| Formula | Case | Theory | Remark | Energy relative to AbC AbbA stacking [meV per unit cell] | Vertical distance between the nearest atomic planes of adjacent layers [Å] |
|---|---|---|---|---|---|
| parallel bilayer of GaSe-type AlSe on HfSe2 midway between AbC AbbA and AbC BccB stacking | stacking sequence read from the bottom up, capital letters denote anions, lattice-matched by strain | optB86b-vdW | not checked against measurements; sensitive to the choice of valence shells | 22.05 | 3.279 |